Computed values

- orthorhombic Fe3IrAl4 (Pmmm): r²SCAN bulk modulus B 136 GPa
- orthorhombic CaNiAl4 (Cmcm): r²SCAN Ca-site Vzz 2.08 ×10²¹ V/m², asymmetry parameter of the electric field gradient at Ca 0.16, absolute value of the nuclear quadrupole coupling constant of calcium 2.05 MHz, highest-frequency Ca NQR line 0.438 MHz, Ni-site Vzz 1.54 ×10²¹ V/m², asymmetry parameter of the electric field gradient at Ni 0.89